When grain boundary diffusion of N along the Σ5 (310)[001] symmetric tilt grain boundary in fcc Cu is calculated with PBEsol (remark: the same calculation in r2SCAN missed its lab check), the activation energy for migration of interstitial N along [001] is 0.61 eV and the activation energy for migration of interstitial N along [1-30] is 0.99 eV.
When Ag replacing Ga (Ag_{Ga}) in gallium monoarsenide (total magnetic moment 1 μB for q = -1 and 0 μB for q = -2) is calculated with HISS (remark: such values missed their lab check), the emission FWHM at 0 K for electron capture in charge state -1 is 0.12 eV and the emission linewidth at 0 K for hole capture by the -2 charge state is 0.11 eV.
When Nb on Zr's site in monoclinic ZrO2 [P21/c] (charge -1, spin 1, about C1 symmetry, nucleus: O with 3 Zr at 2.15 to 2.22 Å and 1 Nb at 2.28 Å, 2.28 Å from the atom with the most spin) is calculated with PBEsol on HSE06 geometries, the ¹⁷O isotropic hyperfine coupling constant is 0.95 MHz, the ¹⁷O dipolar hyperfine coupling T (A∥ = a_iso + 2T) is 1.55 MHz, the CQ(¹⁷O) is 0.59 MHz and the net spin within the atom's Voronoi cell is 0.049 electrons.
We ran PBEsol on a (001) superlattice of perovskite BaTiO3 and BaSnO3 (3 and 1 cation planes in turn, stress-free, space group Amm2, pseudocubic axes a ≤ b) (remark: not checked against measurements; the cell is polar, so this may be a frozen ferroelectric's response) and found that its ionic contribution to the polarization based on formal charges is 20.3 μC cm⁻².
When the intermediate in the aqueous cleavage of the Ge-O bond of Ge(GeH3)3-OGeH3 (a cluster model of germanium's native oxide) by HF (3 further explicit waters, etchant at 1 mol/L, associative path; at this point: adduct) is calculated with B3LYP-D4/C-PCM, the Ge-O bond distance (bond to the leaving group) is 2.510 Å, the new Ge–F bond length is 1.928 Å and the angle θ between the newly formed bond and the bond to the leaving group (LG) is 175 degrees.
When Ti replacing Hf complexed with Y replacing Zr (Ti_{Hf}–Y_{Zr}) in hafnium zirconate [Pc] (polar orthorhombic phase, Hf and Zr in alternate (001) planes, charge 0, spin 1/2, about C1 symmetry, nucleus: Zr with 7 O at 1.98 to 2.29 Å, 3.15 Å from the atom with the most spin) is calculated with DD-PBE0 on HSE06 geometries (remark: a lower, rearranged state exists), the net spin within the atom's Voronoi cell is -0.006 electrons.
We ran ωB97X-D3(BJ) on the reactant complex of the gas-phase protolysis Co(tmeda)Cl2 + HN(CH3)2 → Co(N(CH3)2)(tmeda)Cl + HCl (quartet; tmeda: tetramethylethylenediamine) and found that its distance between the H and Cl atoms that become bonded in the reaction is 2.61 Å and its bond order (Mayer) of the H–Cl bond formed on going from reactants to products is 0.05.
When tantalum cluster containing 4 atoms, supported on platinum(111) (not reacted with the substrate) is calculated with PBEsol (remark: the same calculation in r2SCAN+rVV10 missed its lab check; rests on an intact structure that is metastable against reacting with the surface), the energy change on going from the flat-lying to the heaped or upright form is 1.23 eV.
When the band of the Al-O stretch of O bonded to Al and Hf (mixed with the Hf-O stretch of OH bonded to Hf; one mode per cell) at the reacting site after the step Hf-O-H* + AlMe3 → Hf-O-AlMe2* + CH4 (earlier: HfCl4 binds at O-H and loses Cl as HCl, then H2O replaces the grafted group's Cl with OH, releasing HCl (three times)) on (101)-oriented alpha-cristobalite SiO2 with 4.9 Q3 Si-OH surface sites per nm² (in-plane cell area of 1.6 nm²) is calculated with rev-vdW-DF2 (remark: not checked against measurements; the product may have lower forms; less sure, as it couples to atoms that were held), the out-of-plane IR intensity per cell is 6.2 km/mol.
When C on O's site next to Fe on Ga's site in beta-Ga2O3 [C2/m] (in its lowest form at each charge) is calculated with DD-r2SCAN (remark: not checked against measurements), the relaxation volume in charge state -1 with the Fermi level at the valence band maximum is 7.2 Å^3 and the V_rel (q = -1, EF = CBM) is 0.0 Å^3.
We ran optB88-vdW//rev-vdW-DF2 on SiClF3 on Si-terminated tetragonal WSi2(112) with 9.6 preadsorbed F atoms per nm² (in-plane cell area 1.24 nm²) (remark: the same calculation in rev-vdW-DF2 missed its lab check on clean surfaces; the surface itself rearranges; may include a further rebuilding of the surface) and found that its E_ads (negative if bound) is -0.51 eV and its shift in adsorption energy vs. the clean surface (positive if weaker) is -0.15 eV.
We ran r2SCAN on PBEsol geometries on randomly placed Re atoms on Al sites in RuAl [Pm-3m] (11.8 per 100 lattice sites, or 24% of the Al sites) and found that its DOS at EF is 0.35 states/(eV atom).
When O_i in a-In-Zn-O (In:Zn = 2:1) (at a site where it rests at charge 0 as a peroxide ion, with O bonded to In at 2.26 Å, In at 2.31 Å, In at 2.34 Å, and O bonded to In at 2.22 Å, In at 2.33 Å, Zn at 2.47 Å) is calculated with HSE06 (relaxed in HSE06) (remark: a learned potential made the glass; not checked against measurements, and a related check on crystals missed; one site in one model; includes a lasting rearrangement of the glass), the acceptor level (−/0) below Ec is 0.36 eV.
When the band of the antisymmetric Ti-Cl stretch of Cl bonded to Rh and Ti (one mode per cell) at the reacting site after the step TiCl3* → TiCl2* + Cl* (earlier: TiCl4 dissociates at its bond to Cl) on clean Rh(111) surface (in-plane cell area of 1.0 nm²) is calculated with r2SCAN+rVV10 (remark: the product may have lower forms), the mean bond length ⟨r⟩ of the stretching bonds is 2.321 Å and the Cartesian IFC between the bonded atoms in the bond direction is 7.7 eV/Å².
We ran harmonic transition-state theory on r2SCAN+rVV10//rev-vdW-DF2 on the NH3* + O* → NH2* + OH* reaction on the θ phase of CuAl2, (101) surface, Al/Cu-terminated (remark: the same calculation in rev-vdW-DF2 missed its lab check on barriers; the surface itself rearranges) and found that its lg(kf/s⁻¹) at 200 °C, site-normalised, unit coverages is 5.6, its lg(kf/s⁻¹) at 300 °C, site-normalised, unit coverages is 6.7, its lg(kf/s⁻¹) at 400 °C, site-normalised, unit coverages is 7.5 and its log₁₀(k_−1/s⁻¹), reverse step, per site with θ = 1 for each reacting adsorbate, T = 300 °C is 8.6.
We ran DD-PBE0 on HSE06 geometries on N replacing O complexed with Ti replacing In (N_{O}–Ti_{In}) in cubic indium sesquioxide (charge +3, spin 1/2, on the In site with 6 O at a mean 2.19 Å, about C1 symmetry, nucleus: In with 5 O at 2.12 to 2.17 Å and 1 N at 2.52 Å, 2.52 Å from the atom with the most spin) (remark: the isotropic part lacks core polarization) and found that its Fermi contact hyperfine parameter a of ¹¹⁵In is -21.6 MHz and its ¹¹⁵In dipolar hyperfine coupling T (A∥ = A_iso + 2T) is 7.60 MHz.
We ran r²SCAN on the (01-12) face of Ni2Al3 [P-3m1] (D513 structure, 15.9 Å slab, relaxed in the 1×1 cell, cut between atomic planes 1.83 Å apart, with Ni and Al outermost on both sides, for the outermost Al atom) (remark: the indices depend on the axes' setting, which may be turned 180° about c from the usual one) and found that its z − z_bulk (z along the outward surface normal) is 0.17 Å, its displacement parallel to the surface from the ideal bulk site is 0.06 Å, its Bader effective charge Q is 1.54 e and its shortest aluminum-nickel distance is 2.4 Å.
We ran ωB97M-V//ωB97X-D3(BJ) on the homogeneous gas-phase protolytic reaction between GeCl2F2 and HF producing GeClF3 and HCl and found that its Eckart-barrier tunneling enhancement factor at the highest saddle point at 100 °C is 1.2, its Eckart-barrier tunneling enhancement factor at the highest saddle point at 200 °C is 1.1, its Eckart-barrier tunneling enhancement factor at the highest saddle point at 300 °C is 1.1 and its Eckart-barrier tunneling enhancement factor at the highest saddle point at 400 °C is 1.1.
We ran ωB97M-V/SMD//B3LYP-D4 with no outer waters on aqueous [Pb(C10H12N2O8)]²⁻ (roughly trigonal prismatic, singlet, ligand bound by 2 amine N and 4 carboxyl O; ligand, in any protonation state: ethylenediaminetetraacetate) and found that its min. Wiberg BO for Pb–O(carboxyl) is 0.18, its largest lead–carboxyl oxygen Wiberg bond order is 0.24 and its WBI of the Pb–N bond to the ligand's amino group is 0.26.
When the Nb(CH3)3F2···Al(CH3)2F product complex formed by gas-phase ligand exchange between Nb(CH3)2F3 and Al(CH3)3 (spin multiplicity 1) is calculated with ωB97X-D3(BJ), the distance between the Al and F atoms that become bonded in the reaction is 1.80 Å and the bond order (Mayer) of the Al–F bond formed on going from reactants to products is 0.61.
When NH2NH adsorbed on Ru(10-15) precovered with 1.8 (EtCp) per nm² (1.69 nm² cell) is calculated with rev-vdW-DF2, the net Bader charge of the adsorbate is -0.33 e, the work-function difference between the surface with and without the adsorbate is -0.28 eV and the upper end of the adsorbate's harmonic vibrational spectrum is 3347 cm⁻¹.
When a Ga atom (bonded to 4 O; 3.75 Å from the defect) at an O vacancy (charge 0; the missing O was bonded to 1 Ga and 3 Zn; nearest metals Ga at 1.4 Å, Zn at 1.7 Å, Zn at 1.8 Å, Zn at 2.5 Å and Zn at 3.5 Å) in In-Ga-Zn oxide (amorphous, 1:3:6 metal atomic ratio) is calculated with r²SCAN (remark: such values missed their lab check; a learned potential made the glass; the sign means little, as η is near 1), the ⁷¹Ga C_Q is 15.7 MHz and the EFG asymmetry parameter η is 0.95.
We ran ωB97X-D3(BJ) on the gas-phase ligand exchange Sc(CH3)2Br + Al(CH3)3 → Sc(CH3)3 + Al(CH3)2Br and found that its length of the new scandium–carbon bond in the first reaction product is 2.19 Å, its Mayer's bond order for the new scandium-carbon bond in the first-listed product is 0.99, its q_Hirshfeld(Sc) in product 1 is 0.80 e, its Al-Br bond length in the second product (bond formed by the reaction) is 2.27 Å, its MBO of the newly formed Al–Br bond in product 2 is 1.12 and its charge on the aluminum centre in the second product by Hirshfeld partitioning is 0.55 e.
We ran r2SCAN on r2SCAN+rVV10 geometries on a Ti atom (in F3Ti; bonded to 3 F, and to 2 O of the surface) of the adsorbed product of the step O-H* + TiF4 → O-TiF3* + HF on hydroxyl-covered anatase TiO2(001) with a terminal OH density of 4.7 × 10¹⁴ cm⁻² (surface concentration Γ = 0.78 nm⁻²) (remark: the real surface's full reconstruction is left out; the product may have lower forms; less sure, as electrons probably drifted into a level that the hole pulls down) and found that its q_Bader(Ti) with the core hole (hole charge included) is 2.23 e and its ΔN_Bader of the adsorbate (core-hole state minus ground state, overestimates charge transfer) is 0.60.